DFT results

Calculations on Bi_{P} in MoP [P-6m2, no. 187] with DFT-r2SCAN yield a q_Bader(Bi) of -0.08 e, a Bi site moment, m(Bi) of 0 Bohr magnetons, a relaxation volume of 13.8 Å3, a shortest Bi-Mo interatomic distance of 2.63 Å and a shortest Bi-P interatomic distance of 3.15 Å. With rev-vdW-DF2, we obtain for CHCHCHCHCH adsorbed on the Co/Si termination of CoSi2(110) (remark: this method missed its lab check) a formation energy with CH4(g) and H2(g) as reference states of 4.92 eV. Calculations on an ordered monolayer of the alcohol C18H38O (R-OH → RO* + H*, R = octadecyl, H* on a surface anion) on bare GaN(10-10) with BEEF-vdW on rev-vdW-DF2 geometries (remark: this kind of calculation missed its lab check) yield a surface coverage that minimizes the energy per molecule (out of 2.43, 3.04 and 4.06) of 4.06 molecules/nm². With HSE06 ΔSCF on r2SCAN+rVV10 geometries, we obtain for a Ti atom (bonded to 4 I, and to 3 O of the surface) of intact adsorbed TiI4 on bare (0001) surface of α-Al2O3 (0.73 nm⁻² coverage) (remark: its lab check passed, but had no case like this; partly dissociated, with a bond stretched by over 18%; its calibration, in a metal, may not carry over; at best metastable, as a reacted form is lower; less sure, as electrons probably drifted into a level that the hole pulls down; less sure for a transition metal in a compound) an EB(Ti 2p3/2) (adsorbate-free surface E_vac = 0, calibrated to one experimental line) of 462.61 eV. With rev-vdW-DF2, we obtain for the band of the Si-O stretch of OH bonded to Hf and Si (one mode per cell) at the reacting site after the step Hf-O-H* + InMe3 → Hf-O-InMe2* + CH4 (earlier: HfCl4 binds at O-H and loses Cl as HCl, then H2O replaces the grafted group's Cl with OH, releasing HCl (three times)) on α-cristobalite SiO2(101) with 4.9 single silanols per nm² (1.6 nm² cell) (remark: such values missed their lab check in r2SCAN+rVV10; the product may have lower forms) a harm. freq. of 829 1/cm. With HISS, we obtain for V_O near the HfO2/Ge(001) interface (1.1 Å into the amorphous HfO2 from interface 2, the lower (001) face of Ge against HfO2, at a site bonded to 1 Ge + 1 Hf) (remark: one site in one model; one charge is only metastable; includes a wider rearrangement of the stack; a nearby site is lower; a lower state of another sort isn't counted; not converged with the cell's size; the same calculation in HSE06 missed its lab check) a trap energy ET − EV for the 0/-1 transition, referenced to the Ge valence band of 2.13 eV and a trap energy ET − EV for the 0/-2 transition, referenced to the Ge valence band of 1.93 eV. With DFT-r2SCAN, we obtain for the N_{Se}-V_{Se} complex in ZnSe (lowest-energy structure taken separately for each charge) (remark: not checked against measurements) a relaxation volume for q = -1, EF at the VBM of -53.6 Å3, a relaxation volume in charge state -1 with the Fermi level at the conduction band minimum of -64.1 Å3, a (dE_f/dε_∥)_min over orientations, (001) biaxial strain, tension positive, q = -1, EF = E_VBM of 151 meV/%, an upper bound over defect orientations of the formation energy change per unit tensile biaxial strain in the (001) plane, charge -1, Fermi level at VBM of 195 meV/%, a dE_f/dε for uniaxial stress ∥ [110] (ε > 0 in tension, q = -1, EF = E_VBM, min. over orientations) of 38 meV/% and a formation energy change per unit tensile strain under [110] uniaxial stress, highest value over orientations, q = -1, EF at the valence band maximum of 126 meV/%. With DFT-r2SCAN, we obtain for substitutional C on an O site with added H near the amorphous HfO2/amorphous In3GaZn2O8 interface (distance from interface 1 into the amorphous In3GaZn2O8: 0.5 Å) (remark: one site in one model; the passivant doesn't stay bonded at the defect; the defect moves or rebonds away from this site; this method missed its lab check) an O-H bond length, charge state +7 of 0.984 Å, an O-H stretch harmonic vibrational frequency in the +7 charge state of 3387 1/cm, an O-H stretching-mode wavenumber including anharmonicity, charge state +7 of 3121 1/cm, a harmonic O–D stretching frequency, charge state +7 of 2466 1/cm and an anharmonic O-deuterium stretching vibrational frequency in the +7 charge state of 2326 1/cm.